Within HSE, gallium scandium aluminum nitride (Ga3ScAl2N6) [P31m] is found to have a calculated band gap of 4.10 eV.
Within GW (G0W0 from PBE), BaSrO2 [R-3m] (-4.5% biaxial strain in the (0001) plane) is found to have a calculated band gap of 3.81 eV.